Computed values

Task: estimate the r²SCAN with half a core hole result for an O atom (neighbours Ga at 1.84 Å (which has 4 O), In at 2.11 Å (5 O), In at 2.12 Å (4 O); 2.98 Å from the defect) at an O vacancy (charge +2; the missing O was bonded to 2 In and 2 Zn; nearest metals Zn at 2.3 Å, In at 2.5 Å, Zn at 3.1 Å, Ga at 3.3 Å and In at 3.3 Å) in amorphous InGaZnO4 of low density (5.24 g/cm³) (remark: such values missed their lab check; a learned potential made the glass).
Answer: O K-edge XAS onset shift vs. the same atom in the defect-free structure -0.28 eV and O K-edge XAS spectral centroid relative to that of the same atom in the absence of the defect -0.09 eV